* Ca2Co2Rh3B4 (Fmmm): r2SCAN Bader partial charge averaged over Ca sites 1.40 e, Bader partial charge averaged over Co sites -0.16 e, Bader partial charge averaged over Rh sites -0.44 e, Bader partial charge averaged over B sites -0.30 e
* Fe6Al5 (C2/m): r2SCAN Bader partial charge averaged over Fe sites -1.00 e, Bader partial charge averaged over Al sites 1.20 e
* C$_{8}$H$_{10}$F$_{2}$N$_{6}$O$_{3}$ (P$\bar{1}$): r2SCAN+rVV10 Bader partial charge averaged over C sites 1.07 e, Bader partial charge averaged over H sites 0.46 e, Bader partial charge averaged over O sites -1.27 e, Bader partial charge averaged over N sites -1.33 e, Bader partial charge averaged over F sites -0.68 e
* Li$_{3}$ZnGa (P2$_{1}$/m): r2SCAN Bader partial charge averaged over Li sites 0.84 e, Bader partial charge averaged over Zn sites -1.18 e, Bader partial charge averaged over Ga sites -1.34 e
* Zr$_{6}$CS$_{3}$ (P2$_{1}$/c): r2SCAN Bader partial charge averaged over Zr sites 1.22 e, Bader partial charge averaged over C sites -2.26 e, Bader partial charge averaged over S sites -1.68 e
* Mg$_{15}$Ga (P$\bar{6}$m2): r2SCAN Bader partial charge averaged over Ga sites -2.59 e
* AgInO(SeO$_{4}$) (C2/c): r2SCAN Bader partial charge averaged over Ag sites 0.73 e, Bader partial charge averaged over In sites 2.02 e, Bader partial charge averaged over Se sites 2.95 e, Bader partial charge averaged over O sites -1.14 e
* Mg$_{3}$Ni$_{5}$O$_{8}$ (R$\bar{3}$m): r2SCAN+U Bader partial charge averaged over Mg sites 1.75 e, Bader partial charge averaged over Ni sites 1.28 e, Bader partial charge averaged over O sites -1.46 e
* K$_{3}$Cu$_{3}$As$_{2}$ (R$\bar{3}$m): r2SCAN Bader partial charge averaged over K sites 0.76 e, Bader partial charge averaged over Cu sites -0.04 e, Bader partial charge averaged over As sites -1.08 e
* V3Ru (Cmcm): r2SCAN Bader partial charge averaged over V sites 0.54 e, Bader partial charge averaged over Ru sites -1.62 e
* YRuGa$_{2}$ (Pnma): r2SCAN Bader partial charge averaged over Y sites 1.64 e, Bader partial charge averaged over Ru sites -1.25 e, Bader partial charge averaged over Ga sites -0.20 e
* Ba$_{2}$Ca$_{2}$P$_{2}$O (I4/mmm): r2SCAN+rVV10 Bader partial charge averaged over Ba sites 1.32 e, Bader partial charge averaged over Ca sites 1.43 e, Bader partial charge averaged over P sites -2.00 e, Bader partial charge averaged over O sites -1.51 e